First-principles data

Task: estimate the r²SCAN result for an extra Rh atom in amorphous SnO2 (charge +3, mean over cells) (remark: not checked against measurements; a learned potential made the glass; charge or spin leaves the guest in some cells).
Answer: migration barrier over 10 Å from the lowest-energy site 4.23 eV